r2SCAN+rVV10 predicts that the etch step *MoO + *F → MoOF(g) (the Mo is an adatom, and takes F from the terrace) on Mo(110) with a terrace F coverage of 3.6 nm⁻² (periodic surface cell, 1.12 nm² in area) has a Mo-F separation at the saddle point (bond formed in the reaction) of 2.40 angstrom, a Mo–F distance at the saddle point, shorter of two bonds broken by the reaction of 2.50 angstrom, a Mo–F distance at the saddle point, longer of two bonds broken by the reaction of 2.85 angstrom and an ω_imag at the TS, lower bound on its absolute value of 149 1/cm.